According to LDA, a neutral O vacancy (site 4 of 6) in Mg3CdSn2O6 (Pm) (24-atom cell) has a calculated largest Eg near the Fermi energy of 0.978 eV and a calculated E_gap (HOMO-LUMO) of 0.166 eV.
At the r2SCAN level, neutral As_{P} in orthorhombic In2BPAs2 (Imm2) (supercell size: 30 atoms) shows a maximum host-atom displacement of 0.125 Å.
According to MS1, monoclinic WMo2Ge3Si3 (Cm) has a density of states within about 0.4 eV of the Fermi energy of 0.151 states/eV per atom.
At the r2SCAN level, a tetragonal MoRh2Co(100) slab (I4/mmm) (7.5-Å-thick slab) shows an E_surf of 2.88 J m-2.